{"formula": "AlP/ZnxCd1−xS (x = 0.8125) heterojunction on Zn0.8125Cd0.1875S(110)", "xc": "HSE06 with spin–orbit coupling", "remark": "this method failed a lab check: barrier for electrons", "electron barrier from the first layer into the second [eV]": 0.143}
{"formula": "β-Al0.75In0.25GaO3/β-Al1.5In0.25Ga0.25O3 on β-Al1.25Ga0.75O3(010)", "xc": "a dielectric-dependent hybrid with spin–orbit coupling", "electron barrier from the first layer into the second [eV]": 0.505, "computed first layer's gap [eV]": 5.682, "computed second layer's gap [eV]": 6.444}
{"formula": "LaScO3/BaxPb1−xTiO3 (x = 0.5) heterojunction on LaScO3(001)", "xc": "a dielectric-dependent hybrid with spin–orbit coupling", "remark": "this method failed a lab check: barrier for electrons", "electron barrier from the first layer into the second [eV]": -2.785}
{"formula": "ZnS0.4375Te0.5625/ZnS0.625Se0.0625Te0.3125 on GaAs(001)", "xc": "HSE06 with spin–orbit coupling", "electron barrier from the first layer into the second [eV]": -0.220, "hole barrier from the first layer into the second [eV]": 0.377, "computed first layer's gap [eV]": 1.982, "computed second layer's gap [eV]": 2.139}